Computed values

gas-phase reaction [La(iBu)3]2 → 2 La(iBu)3 / r²SCAN-D4//PBE0-D3(BJ) (remark: not checked against measurements) / enthalpy change of dissociation at 298 K: 157.3 kJ/mol
gas-phase reaction [AlH2Br]2 → 2 AlH2Br / ωB97M(2)//PBE0-D3(BJ) (remark: not checked against measurements) / enthalpy change of dissociation at 298 K: 120.2 kJ/mol
the gas-phase reaction [B(OEt)3]2 → 2 B(OEt)3 / PBE0-D3(BJ) (remark: not checked against measurements; the dimer is a loose pair) / enthalpy change of dissociation at 298 K: 27.8 kJ/mol / reaction entropy ΔSr (298 K, 1 bar): 179 J/(mol K)
gas-phase reaction [ZnHBr]2 → 2 ZnHBr / CCSD(T)//PBE0-D3(BJ) (remark: not checked against measurements) / enthalpy change of dissociation at 298 K: 75.3 kJ/mol
the gas-phase reaction [InF]2 → 2 InF / r²SCAN-D4//PBE0-D3(BJ) / enthalpy change of dissociation at 298 K: 141.0 kJ/mol
the gas-phase reaction [AlH2(NH2)]2 → 2 AlH2(NH2) / CCSD(T)//PBE0-D3(BJ) (remark: not checked against measurements) / enthalpy change of dissociation at 298 K: 235.9 kJ/mol
gas-phase reaction Zr2F8 → 2 ZrF4 / r²SCAN+rVV10//PBE0-D3(BJ) (remark: not checked against measurements) / ΔHd at 298 K (dissociation): 100.0 kJ/mol
the gas-phase reaction Sc2Cl6 → 2 ScCl3 / RPBE//PBE0-D3(BJ) (remark: not checked against measurements) / ΔHd at 298 K (dissociation): 145.7 kJ/mol
gas-phase reaction [W(NH2)5]2 → 2 W(NH2)5 / ωB97M-V//PBE0-D3(BJ) (remark: not checked against measurements; spin-contaminated; a ground state's spin is unsure) / enthalpy change of dissociation at 298 K: 63.2 kJ/mol / ΔGr at 298 K and 1 bar: 0.0 kJ/mol / ΔGr at 500 K and 1 bar: -45 kJ/mol / ΔGr at 700 K and 1 bar: -91 kJ/mol
gas-phase reaction [GaH2I]2 → 2 GaH2I / r²SCAN-D4//PBE0-D3(BJ) (remark: not checked against measurements) / enthalpy change of dissociation at 298 K: 97.5 kJ/mol
gas-phase reaction [BMe2Cl]2 → 2 BMe2Cl / r²SCAN-D4//PBE0-D3(BJ) (remark: not checked against measurements; the dimer is a loose pair) / enthalpy change of dissociation at 298 K: 11.6 kJ/mol
gas-phase reaction [ZrI4]2 → 2 ZrI4 / ωB97M-V//PBE0-D3(BJ) (remark: not checked against measurements) / enthalpy change of dissociation at 298 K: 45.1 kJ/mol / ΔGr at 298 K and 1 bar: -3 kJ/mol / ΔGr at 500 K and 1 bar: -40 kJ/mol / ΔGr at 700 K and 1 bar: -76 kJ/mol